Calculations on the (110) surface of TaAu2Cu (P4mm) (4.1 Å film) with EAM (force field) yield a surface energy of 1.46 J/m2.
With r²SCAN, we obtain for C_{N}× in Nb3CN2 (#71) (simulation box of 30 atoms) a density of states within about 0.4 eV of the Fermi level of 0.373 states/eV per atom.